DFT results

Crystal  Symmetry  Functional  Result  experimental value
TiTc$_2$Al$_2$  I4/mmm  DFT (PBEsol)  density 6.90 g/cm³; states at Fermi level 0.96 per eV per atom  -
RuAsP  P2/m  r2SCAN meta-GGA  density 7.29 g/cm³; energy above competing phases 40 meV/atom; cohesive energy 4.71 eV/atom  RuAsP (loellingite, Pnnm): density = 7.41 g/cm³ (298 K)
LiAlF$_4$  Cmc2$_1$  r2SCAN meta-GGA  density 2.74 g/cm³; cohesive energy 5.04 eV/atom  -
ordered Cs$_{1.5}$Na$_{1.5}$Bi  R$\bar{3}$m  r2SCAN+rVV10  density 3.91 g/cm³; energy above competing phases 45 meV/atom; cohesive energy 1.83 eV/atom  -
LiNiH2  P4/mmm  r2SCAN meta-GGA  density 3.95 g/cm³; energy above competing phases 57 meV/atom; cohesive energy 2.97 eV/atom; states at Fermi level 0.17 per eV per atom  -
ZnBeTe$_2$  Pmc2$_1$  r2SCAN+rVV10  density 5.44 g/cm³; cohesive energy 3.12 eV/atom  -
Zr$_2$SnC MAX phase  -  r2SCAN meta-GGA  density 7.19 g/cm³; energy above competing phases -17 meV/atom; cohesive energy 6.44 eV/atom; states at Fermi level 0.39 per eV per atom  density = 7.16 g/cm³ (211 MAX phase, theoretical density from lattice parameters)
KSrCeSbO$_6$  R3  r2SCAN+rVV10  density 5.58 g/cm³; energy above competing phases 10 meV/atom; cohesive energy 5.42 eV/atom  -
CsNbN$_2$  Fd$\bar{3}$m  r2SCAN+rVV10  density 4.83 g/cm³; energy above competing phases 16 meV/atom; cohesive energy 5.33 eV/atom  -
Mg$_2$PI  R$\bar{3}$m  r2SCAN+rVV10  density 3.44 g/cm³; energy above competing phases 21 meV/atom; cohesive energy 3.10 eV/atom  -
KCaBO$_3$  C2/m  r2SCAN meta-GGA  density 2.85 g/cm³; energy above competing phases -12 meV/atom; cohesive energy 5.71 eV/atom  -
SrPr$_4$Pt$_5$  Cmcm  BEEF-vdW  density 10.48 g/cm³; states at Fermi level 0.62 per eV per atom  -
NaMgP  P4/nmm  r2SCAN meta-GGA  density 2.03 g/cm³  -
K$_3$PtH$_6$  P$\bar{3}$m1  r2SCAN meta-GGA  density 2.52 g/cm³; cohesive energy 2.61 eV/atom  -
Ru$_2$GaAl$_2$  I4/mmm  r2SCAN meta-GGA  density 7.97 g/cm³; energy above competing phases 40 meV/atom; cohesive energy 5.14 eV/atom; states at Fermi level 0.23 per eV per atom  -
Y$_2$MgTe$_2$Br$_4$  C2/m  r2SCAN meta-GGA  density 4.20 g/cm³; energy above competing phases 41 meV/atom; cohesive energy 4.00 eV/atom  -